| compound | space group | case | theory | remark | result |
|---|---|---|---|---|---|
| AlAu | P-3m1, #164 | m/n superlattice, m = 4, n = 4 | MS2 | doubtful | density of states within about 0.4 eV of the Fermi level 0.317 states/eV per atom |
| SrCu2O2 | I41/amd, #141 | uniaxial strain ∥ [001]: +2%, transverse dimensions constant | DFT-PBEsol | - | energy relative to the unstrained cell 3.592 meV/atom; uniaxial stress, positive in tension 3.861 GPa |
| CdHgZn2S4 | R3m, #160 | uniaxial strain ∥ [11-20]: -1.5% | DFT-HSE06 | - | lattice constant a 3.999 Å; lattice constant c 39.65 Å; density 5.247 g/cm³; mean distance to the nearest neighbour 2.411 Å; shortest distance from Hg to its first shell of neighbours 2.513 Å; longest distance from Hg to its first shell of neighbours 2.523 Å |
| K2NaLiZn2Se4 | C222 | - | r²SCAN+SOC | - | computed band gap 2.02 eV |